We ran HSE on Th3O2N2F2 (P-3m1) and found that its calculated band gap is 3.71 eV. When rhombohedral Pb2ZnTeO6 (R-3) is calculated with HSE, the calculated band gap is 2.82 eV. We ran r²SCAN on rhombohedral Na3VO4 (R3c) and found that its calculated band gap is 4.18 eV. When HP1-SiS2 is calculated with DD-r2SCANH, the calculated band gap is 5.23 eV. We ran r²SCAN on hexagonal NaCu5S3 (P6_322) and found that its calculated band gap is 0.00 eV. Measurements on it find an optical gap of 0.49 eV (hydrothermally synthesised, diffuse reflectance). We ran DD-r2SCANH with spin-orbit coupling on Pb2CdI6 (P-31m) and found that its calculated band gap is 3.09 eV. When tetragonal ZnSO4 (I-4) is calculated with HSE, the calculated band gap is 6.69 eV. When monoclinic Ce2H(NH2)N2 (Pm) is calculated with HSE, the calculated band gap is 2.63 eV.